cubic calcium fluoride / DFT-PBEsol / harmonic mean of the directional hole effective masses 1.961 m_0
KNbO$_3$ (potassium niobate) [Pm$\bar{3}$m, No. 221], ε = -2.4% along [111], all other strain components zero / DFT-PBEsol (remark: doubtful) / harmonic mean of the directional hole effective masses 1.444 m_0
Zn2SSe [R3m] / DFT-PBE / harmonic mean of the directional hole effective masses 0.302 m_0
schuetteite (Hg$_3$SO$_6$) [P3$_1$21, No. 152] / r2SCAN+D3(BJ) / harmonic mean of the directional hole effective masses 1.607 m_0
MgZn2Se3 [P3m1] / DFT-PBEsol / harmonic mean of the directional hole effective masses 0.325 m_0 / VRH shear modulus G 22.12 GPa / Young's modulus (Voigt–Reuss–Hill average) 58.90 GPa / elastic modulus C$_{11}$ 90.87 GPa / elastic modulus C$_{12}$ 45.06 GPa
ScBN$_2$ [P3m1, No. 156] / PW91 / harmonic mean of the directional hole effective masses 0.998 m_0
AlNbO$_4$ (aluminum niobate) [P$\bar{4}$m2, No. 115], at a pressure of 5 GPa / DFT-PBE (remark: doubtful) / harmonic mean of the directional hole effective masses 1.056 m_0
spinel cadmium aluminate [Fd$\bar{3}$m, No. 227] / DFT (LDA) (remark: doubtful) / harmonic mean of the directional hole effective masses 0.719 m_0